{"compound": "Zr₂HfMgN", "space_group": "P4/mmm, No. 123", "method": "r²SCAN", "electric field gradient Vzz at N [×10²¹ V/m²]": -1.00, "N-site field-gradient asymmetry parameter": 0.00, "absolute value of eQV_zz/h at the nitrogen nucleus [MHz]": 0.493, "highest N NQR frequency [MHz]": 0.370}
{"compound": "AuTl2", "space_group": "I4/mcm", "method": "r²SCAN", "electric field gradient Vzz at Tl [×10²¹ V/m²]": -6.85, "Tl-site field-gradient asymmetry parameter": 0.22}